Simulation summary

r2SCAN with semicore states run on amorphous indium gallium zinc oxide with an atomic ratio of In:Ga:Zn = 5:1:3, O atom (bonded to 4 In at 2.16 to 2.24 Å), defect-free quenched configuration #3 (remark: such values missed their lab check; a learned potential made the glass) finished: ¹⁷O QCC (C_Q) = 2.29 MHz
r2SCAN meta-GGA run on a-InGaZnO4 model prepared by cooling at 270 K/ps, O atom (bonded to 2 In and 1 Zn; 3.05 Å from the defect) at an O vacancy holding one H (charge -1; as H on metal; the missing O was bonded to 1 In and 2 Ga; nearest metals Ga at 1.7 Å, Ga at 1.8 Å, In at 2.5 Å, Ga at 3.4 Å and Zn at 3.4 Å) (remark: such values missed their lab check; a learned potential made the glass; metals trap two of the electrons, and in HSE06 such forms are almost never as stable as charge +1; includes a lasting rearrangement of the glass) finished: ¹⁷O QCC (C_Q) = 5.63 MHz, EFG asymmetry parameter η = 0.27
r2SCAN with semicore states run on amorphous indium gallium zinc oxide with an atomic ratio of In:Ga:Zn = 4:2:3, O atom (bonded to 3 In and 1 Zn at 1.96 to 2.41 Å), defect-free quenched configuration #6 (remark: such values missed their lab check; a learned potential made the glass) finished: ¹⁷O QCC (C_Q) = 2.61 MHz
r2SCAN meta-GGA run on amorphous indium gallium zinc oxide with an atomic ratio of In:Ga:Zn = 1:3:2, O atom (bonded to 1 In, 1 Ga and 1 Zn; 2.85 Å from the defect) at an O vacancy holding two H (charge 0; as two H on metals; the missing O was bonded to 2 Ga and 1 Zn; nearest metals Ga at 1.7 Å, Zn at 2.0 Å, Ga at 2.0 Å, Ga at 3.1 Å and In at 3.4 Å) (remark: such values missed their lab check; a learned potential made the glass) finished: ¹⁷O QCC (C_Q) = 4.08 MHz, EFG asymmetry parameter η = 0.61